First-principles data

orthorhombic RbBaPS4(011) surface (Pnma), terminated by Rb over S, from the bulk band edges by r²SCAN+rVV10 => electron affinity (EA) 2.16 eV
monoclinic AuAsO4(11-1) surface (C2/c), terminated by O (out of AsO2) over AsO (out of AsO2) and O, from the bulk band edges by HSE06 => electron affinity (EA) 5.21 eV